Simulation summary

hybrid DFT (HSE06) run on HfTiAl2 in P4/mmm, Zr substituting for Hf, 1 in 8 finished: near-Fermi-level density of states (DOS, window half-width ≈ 0.4 eV) = 0.558 states/eV per atom
hybrid DFT (HSE06) run on Ga2MnO4 in I-4, no. 82, Fe-for-Mn substitution, 1 in 5 finished: theoretical HOMO-LUMO gap = 1.616 eV, total magnetic moment per cell = 24 μB, maximum site-projected spin moment = 4.298 μB
DFT (r2SCAN) run on AlMn2Si in I4/mmm, no. 139 finished: volume = 12.4 Å3/atom
DSH run on Li2RaS4Si in I-42m, no. 121 finished: theoretical largest energy gap near the Fermi level = 4.577 eV, theoretical HOMO-LUMO gap = 4.577 eV